DFT results

1. rock-salt TaC(001) / hcp Ru(0001) junction, written bottom/top, 3:5 surface unit cells matched, mismatch strain up to 2.5%, each crystal twisted by 14° from the previous one (close-packed rows): r²SCAN (remark: an idealized interface) net QTAIM charge per unit area of the lower TaC 0.9 e/nm², upper ruthenium net Bader charge per unit area -0.9 e/nm²
2. B1 TaC (001)–FCC Rh (111) contact, written bottom/top, 3:5 surface unit cells matched, mismatch strain up to 2.2%, each crystal twisted by 14° from the previous one (close-packed rows): r²SCAN (remark: an idealized interface) net QTAIM charge per unit area of the lower TaC 2.2 e/nm², upper rhodium net Bader charge per unit area -2.2 e/nm²